First-principles data

[rev-vdW-DF2] IrF2 on Ir(111): shortest iridium-iridium bond from adsorbate to surface = 2.42 Å, Ir–F bond length in the adsorbate = 1.92 Å